First-principles data

CsCl-type TiRu, +2.4% uniaxial strain along [110] by DFT (PBE) => density 8.384 g/cm³, mean distance to the nearest neighbour 2.645 Å, shortest distance from Ru to its first shell of neighbours 2.645 Å, longest distance from Ru to its first shell of neighbours 2.707 Å, mean transverse strain -0.691 %